DFT results

Task: estimate the r²SCAN result for Mg replacing Ti at the (113) twin boundary of C54-type TiSi₂ (areal solute density 1.4 atoms/nm², lattice parameters ordered a < b < c) (remark: not checked against measurements).
Answer: energy of segregation from the same kind of site in bulk TiSi₂ to the most stable site (negative if bound) -1.37 eV